First-principles data

Q: What does r2SCAN+rVV10 give for GaSnON (Pca2₁, No. 29)?
A: The rms displacement along one axis at 298 K (Ga) is 0.074 Å, the rms displacement along one axis at 298 K (Sn) is 0.085 Å, the rms displacement along one axis at 298 K (O) is 0.094 Å and the rms displacement along one axis at 298 K (N) is 0.077 Å.

Q: What does DFT (r2SCAN) give for CuZn(SO₄)₂ (P2₁/c, No. 14)?
A: The rms displacement along one axis at 298 K (Cu) is 0.098 Å, the rms displacement along one axis at 298 K (Zn) is 0.091 Å, the rms displacement along one axis at 298 K (S) is 0.075 Å and the rms displacement along one axis at 298 K (O) is 0.100 Å.

Task: estimate the DFT (r2SCAN) result for FeSbSe (P2₁/c, No. 14).
Answer: rms displacement along one axis at 298 K (Fe) 0.057 Å, rms displacement along one axis at 298 K (Sb) 0.063 Å and rms displacement along one axis at 298 K (Se) 0.061 Å

Q: What does DFT (r2SCAN) give for Ca₃Si₂As₄ (C2/c, No. 15)?
A: The rms displacement along one axis at 298 K (Ca) is 0.103 Å, the rms displacement along one axis at 298 K (Si) is 0.087 Å and the rms displacement along one axis at 298 K (As) is 0.091 Å.

Q: What does r2SCAN+U give for Sr₂BiFeO₆ (P2₁/c, No. 14)?
A: The rms displacement along one axis at 298 K (Sr) is 0.086 Å, the rms displacement along one axis at 298 K (Bi) is 0.056 Å, the rms displacement along one axis at 298 K (Fe) is 0.065 Å and the rms displacement along one axis at 298 K (O) is 0.092 Å.

Task: estimate the DFT (r2SCAN) result for Cu₂ScAlO₄ (P-3m1, No. 164).
Answer: rms displacement along one axis at 298 K (Cu) 0.107 Å, rms displacement along one axis at 298 K (Sc) 0.077 Å, rms displacement along one axis at 298 K (Al) 0.067 Å and rms displacement along one axis at 298 K (O) 0.073 Å

Q: What does DFT (r2SCAN) give for α′-Ag₃In (Pm-3m, No. 221)?
A: The rms displacement along one axis at 298 K (Ag) is 0.113 Å and the rms displacement along one axis at 298 K (In) is 0.106 Å.

Q: What does DFT (r2SCAN) give for half-Heusler TiRhSb?
A: The rms displacement along one axis at 298 K (Ti) is 0.068 Å, the rms displacement along one axis at 298 K (Rh) is 0.067 Å and the rms displacement along one axis at 298 K (Sb) is 0.066 Å.

Q: What does DFT (r2SCAN) give for Ca₂LaNbO₆ (Pc, No. 7)?
A: The rms displacement along one axis at 298 K (Ca) is 0.087 Å, the rms displacement along one axis at 298 K (La) is 0.083 Å, the rms displacement along one axis at 298 K (Nb) is 0.064 Å and the rms displacement along one axis at 298 K (O) is 0.096 Å.

Task: estimate the DFT (r2SCAN) result for B2 HfRu (Pm-3m).
Answer: rms displacement along one axis at 298 K (Hf) 0.057 Å and rms displacement along one axis at 298 K (Ru) 0.055 Å

Task: estimate the r2SCAN+U result for inverse weberite MnFeF₅·2H₂O.
Answer: rms displacement along one axis at 298 K (Mn) 0.100 Å, rms displacement along one axis at 298 K (Fe) 0.085 Å, rms displacement along one axis at 298 K (O) 0.166 Å, rms displacement along one axis at 298 K (H) 0.198 Å and rms displacement along one axis at 298 K (F) 0.128 Å

Q: What does DFT (r2SCAN) give for Zr₅Sn₃Si (P6₃/mcm, No. 193)?
A: The rms displacement along one axis at 298 K (Zr) is 0.071 Å, the rms displacement along one axis at 298 K (Sn) is 0.072 Å and the rms displacement along one axis at 298 K (Si) is 0.080 Å.

Task: estimate the DFT (r2SCAN) result for CuScSeS (C2/m).
Answer: rms displacement along one axis at 298 K (Cu) 0.113 Å, rms displacement along one axis at 298 K (Sc) 0.090 Å, rms displacement along one axis at 298 K (Se) 0.086 Å and rms displacement along one axis at 298 K (S) 0.086 Å

Q: What does DFT (r2SCAN) give for Ti₄TaN₄ (I4/m, No. 87)?
A: The rms displacement along one axis at 298 K (Ti) is 0.056 Å, the rms displacement along one axis at 298 K (Ta) is 0.051 Å and the rms displacement along one axis at 298 K (N) is 0.058 Å.

Q: What does DFT (r2SCAN) give for barium orthogermanate (Ba₂GeO₄) (Pnma, No. 62)?
A: The rms displacement along one axis at 298 K (Ba) is 0.115 Å, the rms displacement along one axis at 298 K (Ge) is 0.087 Å and the rms displacement along one axis at 298 K (O) is 0.116 Å.

Task: estimate the DFT (r2SCAN) result for NiIr2 (Immm).
Answer: rms displacement along one axis at 298 K (Ni) 0.064 Å and rms displacement along one axis at 298 K (Ir) 0.051 Å

Task: estimate the DFT (r2SCAN) result for LiB₆C (Amm2, No. 38).
Answer: rms displacement along one axis at 298 K (Li) 0.105 Å, rms displacement along one axis at 298 K (B) 0.056 Å and rms displacement along one axis at 298 K (C) 0.055 Å

Q: What does DFT (r2SCAN) give for BaAl₂TeO₆ (C2/c, No. 15)?
A: The rms displacement along one axis at 298 K (Ba) is 0.088 Å, the rms displacement along one axis at 298 K (Al) is 0.076 Å, the rms displacement along one axis at 298 K (Te) is 0.080 Å and the rms displacement along one axis at 298 K (O) is 0.102 Å.

Q: What does r2SCAN+rVV10 give for ordered Hg₀.₂₅Cd₀.₇₅Te (I-42m, No. 121)?
A: The rms displacement along one axis at 298 K (Hg) is 0.188 Å, the rms displacement along one axis at 298 K (Cd) is 0.162 Å and the rms displacement along one axis at 298 K (Te) is 0.139 Å.

Q: What does DFT (r2SCAN) give for ordered Mg₀.₂₅Zn₀.₇₅CO₃ (R-3, No. 148)?
A: The rms displacement along one axis at 298 K (Mg) is 0.076 Å, the rms displacement along one axis at 298 K (Zn) is 0.080 Å, the rms displacement along one axis at 298 K (C) is 0.070 Å and the rms displacement along one axis at 298 K (O) is 0.082 Å.

Q: What does r2SCAN+U give for Cr(SeO₃)F (P-1, No. 2)?
A: The rms displacement along one axis at 298 K (Cr) is 0.063 Å, the rms displacement along one axis at 298 K (Se) is 0.072 Å, the rms displacement along one axis at 298 K (O) is 0.093 Å and the rms displacement along one axis at 298 K (F) is 0.102 Å.

Task: estimate the DFT (r2SCAN) result for Dy₃CuGeS₇ (P6₃, No. 173).
Answer: rms displacement along one axis at 298 K (Dy) 0.089 Å, rms displacement along one axis at 298 K (Cu) 0.109 Å, rms displacement along one axis at 298 K (Ge) 0.081 Å and rms displacement along one axis at 298 K (S) 0.088 Å

Task: estimate the r2SCAN+rVV10 result for Cs₂IrOCl₅ (Cmcm, No. 63).
Answer: rms displacement along one axis at 298 K (Cs) 0.162 Å, rms displacement along one axis at 298 K (Ir) 0.126 Å, rms displacement along one axis at 298 K (O) 0.181 Å and rms displacement along one axis at 298 K (Cl) 0.163 Å

Q: What does r2SCAN+rVV10 give for Hg₃AsS₄Cl (P6₃mc, No. 186)?
A: The rms displacement along one axis at 298 K (Hg) is 0.164 Å, the rms displacement along one axis at 298 K (As) is 0.120 Å, the rms displacement along one axis at 298 K (S) is 0.127 Å and the rms displacement along one axis at 298 K (Cl) is 0.150 Å.